PBEsol predicts that barium aluminum niobate in No. 225 has a Poisson's ratio (Hill average) of 0.250, a longitudinal speed of sound in a polycrystal of 6.923 km/s, a transverse speed of sound in a polycrystal of 3.997 km/s and an elastic Debye temperature of 569.5 K. M11-L predicts that RbLiCdSe2 in I-4m2 has a hole mass (harmonic mean over directions) of 0.926 m_e. HSE06 predicts that BaRuAs2 in No. 166 has a density of states within about 0.2 eV of the Fermi level of 0.390 states/eV per atom. r²SCAN gives Y2ZrScP2 in No. 71 (+1.6% biaxial strain in (001), no Poisson relaxation) (remark: without LO-TO splitting) a highest zone-center phonon of 252 cm-1.